DFT results

| Formula | Space group | Functional | Mean plasma frequency [eV] |
|---|---|---|---|
| Ti$_{2}$AlC MAX phase | P6$_{3}$/mmc, No. 194 | r²SCAN, from the Fermi surface | 3.95 |
| YNi2Ga2 | I4/mmm | r²SCAN+rVV10, from the Fermi surface | 4.90 |
| Ti$_{2}$NbO$_{6}$ | P$\bar{3}$1m, No. 162 | r²SCAN+rVV10, from the Fermi surface | 1.79 |
| In$_{4}$SbS$_{8}$ | Cm, No. 8 | r²SCAN, from the Fermi surface | 0.81 |
| TiAl4C4 | P-3m1 | r²SCAN, from the Fermi surface | 1.53 |
| Ge$_{4}$SbTe$_{5}$ (GST-415) | Immm, No. 71 | r²SCAN+rVV10, from the Fermi surface | 4.32 |
| Ca$_{5}$Bi$_{2}$Sb$_{2}$ | Cmce, No. 64 | r²SCAN+rVV10, from the Fermi surface | 0.89 |
| tetragonal dimolybdenum boride | - | r²SCAN, from the Fermi surface | 5.77 |
| CsCl-type ScRu | - | r²SCAN, from the Fermi surface | 7.64 |
| Y4NiAg | F-43m | r²SCAN, from the Fermi surface | 1.00 |
| Pd$_{3}$Au$_{2}$H | Imm2, No. 44 | r²SCAN, from the Fermi surface | 5.65 |
| SbTe2Se6 | C2/m | r²SCAN+rVV10, from the Fermi surface | 1.99 |